{"compound": "LuBi2O4I", "space_group": "P4/mmm", "method": "r²SCAN", "ε_∞": 5.96, "ε_ionic": 18.3, "refr. index": 2.44, "birefringence magnitude": 0.158, "below-bandgap Fresnel reflectance": 0.175, "α_e [Å³ per formula unit]": 21.6}
{"compound": "ZnTi(SO4)3", "space_group": "R3c", "method": "HSE", "ε_∞": 2.91, "refr. index": 1.71, "birefringence magnitude": 0.019, "below-bandgap Fresnel reflectance": 0.068, "α_e [Å³ per formula unit]": 21.4}
{"compound": "Sr2B5O9(OH)·H2O", "space_group": "P1", "method": "HSE", "ε_∞": 2.57, "refr. index": 1.60, "birefringence magnitude": 0.033, "below-bandgap Fresnel reflectance": 0.054, "α_e [Å³ per formula unit]": 17.2}
{"compound": "MgBeSn2As4", "space_group": "I-4", "method": "HSE", "ε_∞": 10.4, "refr. index": 3.22, "birefringence magnitude": 0.005, "below-bandgap Fresnel reflectance": 0.277, "α_e [Å³ per formula unit]": 35.5}